First-principles data

HSE06 hybrid DFT run on h-BN (space group P63/mmc, #194), pair made of a Si substitutional on B and the B vacancy, at the measured lattice, charge -1, spin 1/2, about C1 symmetry, nucleus: N with 2 B at 1.42 to 1.58 Å and 1 Si at 1.64 Å, part of the defect, 2.81 Å from the atom with the most spin finished: principal component of A(¹⁴N) with the smallest absolute value = 0.38 MHz, intermediate-magnitude principal value of the ¹⁴N hyperfine tensor = -1.03 MHz, principal ¹⁴N hyperfine coupling constant of largest magnitude = -1.13 MHz, core-polarization contribution to the ¹⁴N isotropic hyperfine coupling constant = -0.26 MHz
r²SCAN on r²SCAN+rVV10 geometries run on 2H-MoSe2:Re (P63/mmc, [Re] = 6.7×10²⁰ cm⁻³, 4.17% of Mo sites), periodically doped bulk layered solid, neutral dopants, cell held at the pristine r2SCAN+rVV10 size and shape, no spin-orbit interaction (remark: the same calculation in HSE06 missed its lab check; the sampled k-points may miss some valleys) finished: optical mass of the pristine host at the same free-electron density with compensating jellium = 0.673 m0, unscreened plasma frequency of the undoped host with the same number of electrons in a jellium background = 1.17 eV
HSE06 on r²SCAN geometries run on F-43m phase of AlAs with Sn-for-Al substitution at 6.25% of the Al positions (doping level 1.4×10²¹ cm⁻³), periodic charge-neutral doping, pristine r2SCAN lattice constants, SOC not included (remark: this method missed its lab check) finished: theoretical doped-minus-undoped band gap difference using the host-like band edges = -0.050 eV
RPBE//r²SCAN+rVV10 run on hydrogen-terminated germanium (111) with one Ge-H bond per top-layer atom, etch step (*Ge)GeF3 + HF(g) + NH3(g) → *GeH + GeF4(g) + NH3(g) (HF breaking the last Ge-Ge back bond, with NH3 as the proton's relay; once the site has reacted with 2 HF), 1.25 nm² surface cell (remark: r2SCAN+rVV10 missed its lab check on barriers; a higher saddle may lie on the way; a lower path may exist; the saddle covers only a later part of the step) finished: activation energy E_a with respect to the adsorbed reactant state = 1.10 eV, transition-state energy relative to the separated reactants = 0.54 eV
r2SCAN meta-GGA run on a-InZnO (In:Zn = 5:1), O atom (bonded to 4 In; to 3 In without the defect; 2.71 Å from the defect) at an O vacancy holding two H (charge 0; as two H on metals; the missing O was bonded to 3 In; nearest metals In at 2.0 Å, In at 2.1 Å, In at 2.2 Å, In at 3.3 Å and Zn at 3.3 Å) (remark: not checked against measurements; a learned potential made the glass; with the core hole its sign may differ) finished: initial-state chemical shift of the O 1s binding energy from its mean in the defect-free film = 0.24 eV, O 1s binding energy shift without final-state effects, relative to the same atom in the absence of the defect = 0.00 eV
LAK on r²SCAN geometries run on β-phase Ga2O3 (C2/m) at a doping level of 3.2×10²¹ cm⁻³ (P substituting for 8.33% of the Ga atoms), dopants: neutral and periodic, site neighbors: 4 O, lattice: undoped r2SCAN, site symmetry: m, SOC: off (remark: not checked against measurements; another form is close in energy, and other methods may prefer it) finished: doped-to-undoped conduction band velocity ratio at the filling level for one electron per dopant, corrected for supercell band folding = 0.92, retained spectral weight (unfolded conduction band, at the level for 1 electron/dopant) = 81 %, P character of the CB (at E_F for 1 e⁻ per dopant) = 2.9 %, projected weight of the undoped conduction band on the atom to be replaced, at the level one electron per dopant would reach = 3.8 %
r²SCAN ΔSCF run on cubic O3Sc2 (space group Ia-3, #206), pair made of a N substitutional on O and a Zr substitutional on Sc, charge 0, on the Sc site with 6 O at 2.08 to 2.16 Å, atom: N with 1 Zr at 2.02 Å and 3 Sc at 2.08 to 2.16 Å, part of the defect (remark: such values missed their lab check) finished: N 1s core-level binding energy shift relative to substitutional N on the O site in charge state -1 = 0.64 eV, initial-state N 1s binding-energy shift with respect to the N_O defect with charge -1 = 0.62 eV, final-state relaxation contribution to the N 1s BE shift (reference: N on the O sublattice at charge -1) = 0.02 eV
r2SCAN meta-GGA run on In2O3 in the amorphous phase, 12 non-hydroxyl O atoms (those within 4 Å of the defect) at interstitial H (charge -1; as a hydroxyl; nearest metals In at 2.6 Å, In at 2.7 Å, In at 2.8 Å, In at 2.8 Å and In at 2.9 Å) (remark: not checked against measurements; a learned potential made the glass; metals trap two of the electrons, and in HSE06 such forms are almost never as stable as charge +1; includes a lasting rearrangement of the glass; without the cell's charged background, about 0.2 eV higher per unit of positive charge) finished: average initial-state O 1s core-level binding energy shift relative to the same atoms in the defect-free structure = -0.07 eV
r²SCAN+rVV10 run on MgZnSe2 (space group P-4m2), W on Mg's site, an ordered alloy (remark: this charge state isn't settled) finished: r_min(W–Se), charge state q = +3 = 2.40 angstrom, displacement of W from the lattice site in charge state +3 = 0.01 angstrom, r_min(W–Se), charge state q = +2 = 2.43 angstrom, displacement of W from the lattice site in charge state +2 = 0.01 angstrom, r_min(W–Se), charge state q = +1 = 2.50 angstrom, displacement of W from the lattice site in charge state +1 = 0.04 angstrom
r²SCAN+rVV10 run on adsorbate-free Pd(111), reaction SiH2Cl2 → SiH2Cl* + Cl* (dissociative adsorption), 1.05 nm² surface cell (remark: not checked against measurements; other bonds change too; r2SCAN+rVV10's magnetism here may be an artefact) finished: reaction energy with the separated reactants as the zero of energy, to the product = -2.32 eV
ωB97M-V//r²SCAN+rVV10 run on crystalline LaCl3 (space group P63/m), etch reaction LaCl3(s) + 2 Hdmae(g) → LaCl(dmae)2(g) + 2 HCl(g) (dmae = 2-dimethylaminoethoxide) (remark: only r2SCAN+rVV10 has a lab check's verdict) finished: energy change of the overall reaction per etched atom = 3.62 eV
ωB97M-V/SMD//B3LYP-D4 with 12 explicit outer waters run on conversion of [Zn(H2O)6]²⁺ to dissolved [Zn(C7H4O3)(H2O)4] in water with uptake of one C7H4O3²⁻ and loss of 2 H2O, ligand, in any protonation state: salicylate (remark: this method missed its lab check; the method's mean absolute error on like measurements is 2.5 log units; a structure keeps a stray imaginary mode) finished: log₁₀ K_bind (25 °C) = 8.8, ΔG°_rxn(25 °C) = -50.0 kJ/mol